First-principles data

ωB97X-V gives the transition state of the gas-phase oxidative addition W(CO)5 + SiH2Cl2 → W(SiH2Cl)Cl(CO)5 (singlet path) a modulus of the imaginary frequency ω‡ of 170 cm⁻¹ and a Hirshfeld charge of the first reactant fragment of 0.01 e.

ωB97X-D3(BJ) predicts that the gas-phase abstraction TS for TaF5 + H → TaF4 + HF (doublet reaction channel) has a modulus of the imaginary frequency ω‡ of 818 cm⁻¹, a length of the additional Ta-H bond between the two reactants of 1.95 Å, a Mayer bond order (MBO) of the additional Ta–H bond linking the reactants of 0.53, a Hirshfeld charge of the first reactant fragment of -0.09 e and a total spin population on the atoms of the first reactant of 0.73.

ωB97X-D3(BJ) predicts that the transition state of the gas-phase reaction HfCpCl3 + Si(OCH3)(OSiH3)3 → Hf(OSi(OSiH3)3)Cl3 + cyclo[CH(CH3)CHCHCHCH] (singlet path; second reactant: a molecular model of a methoxy group; surface modeled: silica) (remark: another of the model's groups binds in the highest saddle, which may lie too low) has a modulus of the imaginary frequency ω‡ of 628 cm⁻¹, a length of the additional Hf-O bond between the two reactants of 2.29 Å, a Mayer bond order (MBO) of the additional Hf–O bond linking the reactants of 0.33, a carbon–carbon distance for the additional bond joining the two reactants of 2.58 Å, a Mayer bond index of the additional C–C bond between the reactant fragments of 0.13 and a Hirshfeld charge of the first reactant fragment of -0.16 e.

ωB97X-D3(BJ) gives the transition state of the gas-phase ligand exchange Pt(CH3)3Cp + AlH3 → PtH(CH3)3 + AlH2Cp (singlet path, step 1 of 2) a modulus of the imaginary frequency ω‡ of 200 cm⁻¹ and a Hirshfeld charge of the first reactant fragment of 0.27 e.

ωB97X-D3(BJ) predicts that the transition state of the gas-phase reaction Si(CH3)3(N(CH3)2) + SiH(OSiH3)3 → SiH(CH3)3 + Si(OSiH3)3(N(CH3)2) (singlet path; second reactant: a molecular model of a hydride; surface modeled: silica) has a modulus of the imaginary frequency ω‡ of 170 cm⁻¹, a silicon–silicon distance for the additional bond joining the two reactants of 2.85 Å, a Mayer bond index of the additional Si–Si bond between the reactant fragments of 0.13 and a Hirshfeld charge of the first reactant fragment of 0.16 e.

ωB97X-D3(BJ) gives the gas-phase oxidative-addition TS for PtCl2(CO)2 + HI → PtHCl2I(CO)2 (on the singlet surface) a modulus of the imaginary frequency ω‡ of 340 cm⁻¹ and a Hirshfeld charge of the first reactant fragment of -0.01 e.

ωB97X-D3(BJ) gives the transition state of the gas-phase abstraction Ta((CH3)3CN)(N(CH3)2)3 + H → Ta(CH3C(CH2)(CH3)N)(N(CH3)2)3 + H2 (doublet path) a modulus of the imaginary frequency ω‡ of 1369 cm⁻¹, a Hirshfeld charge of the first reactant fragment of 0.05 e and a total spin population on the atoms of the first reactant of 0.62.

ωB97X-D3(BJ) gives the transition state of the gas-phase reaction Si(CH3)3(N(CH3)2) + Si(NH2)4 → Si(CH3)3(NHSi(NH2)3) + HN(CH3)2 (singlet path; second reactant: a molecular model of an amino group; surface modeled: silicon nitride) a modulus of the imaginary frequency ω‡ of 416 cm⁻¹ and a Hirshfeld charge of the first reactant fragment of 0.21 e.

ωB97X-D3(BJ) gives the transition state of the gas-phase reaction HCl + Si(OH)3(Si(OH)3) → SiH(OH)3 + SiCl(OH)3 (singlet path; second reactant: a molecular model of an oxygen vacancy, which is an Si-Si bond; surface modeled: silica) a modulus of the imaginary frequency ω‡ of 906 cm⁻¹, a length of the additional H-Si bond between the two reactants of 1.78 Å, a Mayer bond order (MBO) of the additional H–Si bond linking the reactants of 0.28 and a Hirshfeld charge of the first reactant fragment of -0.26 e.

ωB97X-D3(BJ) gives the transition state of the gas-phase reaction Ru(C2H5)Cp(CO)2 + SiF(OSiH3)3 → RuCpF(CO)2 + Si(OSiH3)3(CH2CH3) (singlet path; second reactant: a molecular model of a fluoride; surface modeled: silica) a modulus of the imaginary frequency ω‡ of 145 cm⁻¹ and a Hirshfeld charge of the first reactant fragment of 0.58 e.

ωB97X-D3(BJ) gives the transition state of the gas-phase protolysis SiCl(CH3)3 + CH3OH → Si(CH3)3(OCH3) + HCl (singlet path) a modulus of the imaginary frequency ω‡ of 167 cm⁻¹ and a Hirshfeld charge of the first reactant fragment of -0.21 e.

ωB97X-D3(BJ) gives the TS for the homogeneous vapor-phase exchange of ligands that converts MoOF4 and Al(CH3)3 into MoO(CH3)F3 and Al(CH3)2F (step 2 of 2 along the singlet reaction coordinate) a modulus of the imaginary frequency ω‡ of 69 cm⁻¹ and a Hirshfeld charge of the first reactant fragment of -0.16 e.

ωB97X-D3(BJ) predicts that the transition state of the gas-phase protolysis CoCp2 + HCOOH → Co(HCOO)Cp + CpH (doublet path) has a modulus of the imaginary frequency ω‡ of 1523 cm⁻¹, a Hirshfeld charge of the first reactant fragment of 0.07 e and a total spin population on the atoms of the first reactant of 0.98.

ωB97X-D3(BJ) predicts that the transition state of the gas-phase protolysis Ir(EtCp)(chd) + HCOOH → Ir(HCOO)(chd) + EtCpH (singlet path; EtCpH: 1-ethylcyclopentadiene, chd: 1,3-cyclohexadiene) has a modulus of the imaginary frequency ω‡ of 1496 cm⁻¹ and a Hirshfeld charge of the first reactant fragment of 0.09 e.

ωB97X-D3(BJ) predicts that the transition state of the gas-phase oxidative addition CoCp(CO) + CH4 → CoH(CH3)Cp(CO) (on the singlet surface) has a modulus of the imaginary frequency ω‡ of 815 cm⁻¹ and a Hirshfeld charge of the first reactant fragment of 0.03 e.

ωB97X-D3(BJ) gives the transition state of the gas-phase reaction Ru(cymene) + Si(NH2)4 → RuH(NHSi(NH2)3)(cymene) (singlet path; second reactant: a molecular model of an amino group; surface modeled: silicon nitride; cymene: p-cymene) (remark: another of the model's groups binds in the highest saddle, which may lie too low) a modulus of the imaginary frequency ω‡ of 1218 cm⁻¹, a length of the additional Ru-Si bond between the two reactants of 2.70 Å, a Mayer bond order (MBO) of the additional Ru–Si bond linking the reactants of 0.13, a length of the additional Ru-N bond between the two reactants of 2.19 Å, a Mayer bond order (MBO) of the additional Ru–N bond linking the reactants of 0.43 and a Hirshfeld charge of the first reactant fragment of 0.06 e.

ωB97X-D3(BJ) gives the transition state of the gas-phase abstraction Ru(cymene)(tmm) + H → Ru(cyclo[C(CH(CH2)(CH3))CHCHC(CH3)CHCH])(tmm) + H2 (doublet path; cymene: p-cymene, tmm: trimethylenemethane) a modulus of the imaginary frequency ω‡ of 1368 cm⁻¹, a Hirshfeld charge of the first reactant fragment of 0.04 e and a total spin population on the atoms of the first reactant of 0.62.

ωB97X-D3(BJ) gives the TS for the homogeneous vapor-phase exchange of ligands that converts SiCl(CH3)3 and SiH2Cl2 into SiCl2(CH3)2 and SiH2ClCH3 (on the singlet surface) a modulus of the imaginary frequency ω‡ of 144 cm⁻¹, a silicon–silicon distance for the additional bond joining the two reactants of 2.91 Å, a Mayer bond index of the additional Si–Si bond between the reactant fragments of 0.14 and a Hirshfeld charge of the first reactant fragment of 0.20 e.

ωB97X-D3(BJ) predicts that the transition state of the gas-phase ligand exchange Ni(CH2CHCH2)Cp + AlI3 → NiCpI + Al(CH2CHCH2)I2 (step 1 of 2 along the singlet reaction coordinate) (remark: spin-contaminated) has a modulus of the imaginary frequency ω‡ of 97 cm⁻¹, a length of the additional Ni-Al bond between the two reactants of 2.80 Å, a Mayer bond order (MBO) of the additional Ni–Al bond linking the reactants of 0.17, a Hirshfeld charge of the first reactant fragment of 0.32 e and a magnitude of the net spin population on the first reactant's atoms of 0.00.

ωB97X-D3(BJ) gives the transition state of the gas-phase reaction Si(CH3)3(NHSi(CH3)3) + SiH(OSiH3)3 → SiH(CH3)3 + Si(CH3)3(NHSi(OSiH3)3) (singlet path; second reactant: a molecular model of a hydride; surface modeled: silica) a modulus of the imaginary frequency ω‡ of 198 cm⁻¹, a silicon–silicon distance for the additional bond joining the two reactants of 2.89 Å, a Mayer bond index of the additional Si–Si bond between the reactant fragments of 0.14 and a Hirshfeld charge of the first reactant fragment of 0.13 e.

ωB97X-D3(BJ) gives the transition state of the gas-phase reaction HfCp2Cl2 + HOSiH2OSiH2OH → Hf(OSiH2OSiH2OH)Cp2Cl + HCl (singlet path; path: proton relay through the neighboring OH; second reactant: a molecular model of a pair of neighbouring silanols; surface modeled: silica) a modulus of the imaginary frequency ω‡ of 528 cm⁻¹ and a Hirshfeld charge of the first reactant fragment of -0.03 e.

ωB97X-D3(BJ) predicts that the TS for the homogeneous vapor-phase exchange of ligands that converts MoOCl4 and SiH2I2 into MoOCl3I and SiH2ClI (on the singlet surface) has a modulus of the imaginary frequency ω‡ of 119 cm⁻¹ and a Hirshfeld charge of the first reactant fragment of -0.01 e.

ωB97X-D3(BJ) gives the transition state of the gas-phase ligand exchange Rh(acac)3 + BH3 → RhH(acac)2 + BH2OC(CH3)(CHC(CH3)(O)) (singlet path, step 1 of 2; acac: acetylacetonate) a modulus of the imaginary frequency ω‡ of 278 cm⁻¹ and a Hirshfeld charge of the first reactant fragment of 0.38 e.

ωB97X-D3(BJ) predicts that the transition state of the gas-phase ligand exchange Ni(CH2CHCH2)Cp + AlH3 → NiHCp + AlH2(CH2CHCH2) (reaction path with spin multiplicity 3, step 1 of 2) has a modulus of the imaginary frequency ω‡ of 80 cm⁻¹, a length of the additional Ni-Al bond between the two reactants of 2.74 Å, a Mayer bond order (MBO) of the additional Ni–Al bond linking the reactants of 0.25, a Hirshfeld charge of the first reactant fragment of 0.20 e and a total spin population on the atoms of the first reactant of 1.91.